When the (011) facet of yttrium silicide Y₈Si₁₁ (space group No. 44) is calculated with PBEsol, the surface energy σ is 1.33 J m-2. When a neutral missing N atom in lithium nitride LiN₂ (space group No. 194) is calculated with r²SCAN, the change in net spin moment caused by a single vacancy is 0.00 Bohr magnetons. We ran r2SCANh on a neutral missing Ta atom in strontium tantalum nitride Sr₂TaN₃ (space group No. 15) and found that its change in net spin moment caused by a single vacancy is 1 Bohr magnetons. When the zinc cobalt iron oxide ZnCo₃Fe₈O₁₆ (space group No. 8) is calculated with r2SCAN+U, the K_0 is 190 GPa. When a neutral missing In atom in intermetallic MgPdIn₄ (space group No. 140) is calculated with r²SCAN, the change in net spin moment caused by a single vacancy is 0.00 Bohr magnetons. When the (201) facet of manganese molybdenum nitride MnMo₁₇N₃₆ (space group No. 8) is calculated with r²SCAN (remark: may be polar), the surface energy σ is 2.22 J m-2. We ran r2SCAN+rVV10 on a La₆As₅Te(131) slab (space group No. 12) and found that its surface energy σ is 0.75 J m-2. When intermetallic U₂PtAl₃ (space group No. 194) is calculated with r²SCAN, the largest local moment is 1.70 Bohr magnetons, the magnetization is 0.45 T, the abs((N_↑ − N_↓)/(N_↑ + N_↓)) at E_F is 31 % and the energy of the lowest non-ferromagnetic order relative to the ferromagnetic state is 5 meV per magnetic atom. When intermetallic YNiIn₂ (space group No. 63) is calculated with r²SCAN, the magnetization M is 0.00 μB/atom. When the (110) surface of La2Ni2In (space group Pbam) (no spin) is calculated with r²SCAN, the surface energy σ is 0.95 J m-2. We ran r²SCAN on the niobium nickel carbide Nb₃Ni₃C (space group No. 227) and found that its ΔE_f is -0.33 eV per atom. We ran r²SCAN on the lanthanum gadolinium oxide LaGdO₂ (space group No. 141) and found that its ΔE_f is -2.98 eV per atom. We ran a fit to the RPA's screening (on r2SCAN's bands) on the silver zinc aluminum selenide AgZn₂AlSe₄ (space group No. 121) and found that its screening wave vector is 1.21 Å⁻¹. When an intermetallic Ca₂AuGa₇(112) slab (space group No. 99) is calculated with RPBE (remark: relaxed again to a volume 8% larger than its try's), the E_ads(H) from RPBE is 0.07 eV. When GaSiTe (space group No. 166) is calculated with HSE06+D3, the computed band gap E_g is 0.94 eV. We ran r²SCAN on the gold iridium nitride AuIr₇N₁₆ (space group No. 1) and found that its shear modulus μ is 181 GPa and its Young's modulus E is 459 GPa. When the (201) facet of calcium palladium arsenide CaPd₃As₂ (space group No. 12) is calculated with r²SCAN, the E_vac − E_F is 3.18 eV. When PtAgAsS₂ (space group No. 36) is calculated with r²SCAN, the average volume per atom is 19.4 Å³ per atom. When NiAs-type PbPt is calculated with r2SCAN with the RPA's correction, the RPA-corrected average energy of a set of vacancies is 1.41 eV. We ran r²SCAN on intermetallic ReNi₂ (space group No. 71) and found that its elongation ratio of the Wulff shape is 1.001, its Wulff shape flatness is 1.02, its surface energy weighted by Wulff facet area fractions is 2.75 J m-2, its formation energy of a 5 nm nanoparticle is 0.269 eV per atom and its Wadell sphericity of the Wulff polyhedron is 0.93. When AlSr₂SbO₆ (space group No. 225) is calculated with r2SCAN+rVV10, the magnetization M is 0.00 μB/atom. When intermetallic Ca₂Ag₅Zn₅ (space group No. 65) is calculated with r2SCAN+rVV10, the magnetization M is 0.00 μB/atom. When Nb3Cd2N (space group P4132) is calculated with r²SCAN, the crystallographic density D_x is 9.10 g/cm^3, the signed distance to the hull of all other phases (positive above) is 100 meV atom⁻¹, the cohesive energy per atom is 4.80 eV per atom and the DOS(E_F) is 0.22 per eV per atom. Experiment gives ZrN (Fm-3m) a band gap of 0 eV (NaCl type, a metal, no gap). When rock-salt ZrN (space group Fm-3m) is calculated with r2SCANh, the computed band gap E_g is 0.00 eV. When HgBeTe2 (space group I-42d) is calculated with the study of doping limits (r2SCAN+rVV10, against HSE06's band edges), the E_CBM − E_pin for n-type doping is 0.79 eV, the p-type pinning energy relative to the VBM is -0.54 eV and the lower of the n-type and p-type doping limits is -0.54 eV. When intermetallic Hf₄Co₂In₅ (space group No. 10) is calculated with r²SCAN, the K_0 is 105 GPa. We ran optB86b-vdW on Sn2Te2Se (space group R-3m) and found that its average volume per atom is 29.6 Å³ per atom. We ran r²SCAN on the zirconium cobalt silicide ZrCoSi₃ (space group No. 65) and found that its crystallographic density D_x is 5.24 g/cm^3, its signed distance to the hull of all other phases (positive above) is 17 meV atom⁻¹, its cohesive energy per atom is 5.50 eV per atom and its DOS(E_F) is 0.30 per eV per atom. When an intermetallic YAg₄Al₂(101) slab (space group No. 139) is calculated with r²SCAN, the E_vac − E_F is 4.53 eV. We ran r2SCANh on Cu₂₄P₈OSe₁₆S₁₅ (space group No. 1) and found that its computed band gap E_g is 1.61 eV. When Fe6CoGe (space group R-3m) is calculated with r²SCAN, the crystallographic density D_x is 8.21 g/cm^3, the signed distance to the hull of all other phases (positive above) is 27 meV atom⁻¹, the cohesive energy per atom is 4.65 eV per atom and the DOS(E_F) is 0.46 per eV per atom. When intermetallic SrPr₄Sn₁₅ (space group No. 123) (temperature: 1200) is calculated with PET-OMat, the maximum minus minimum axial CTE (300–1200 K, uMLIP MD) is 20.9 10⁻⁶/K.